Calculated properties

Compound & Symmetry & Method & Result \\
\hline
In₂SnI₄ & #65 & r²SCAN+rVV10 & density ρ 4.56 g/cm^3; decomposition energy ΔE_d (compound minus competing phases) 63 meV/atom; atomization energy per atom 2.54 eV/atom \\
PdGeS & #29 & r²SCAN+rVV10 & static dielectric constant 28.5 \\